First-principles data

indium monoselenide, 2D sheet
functional: TPSS
computed smallest direct gap: 1.685 eV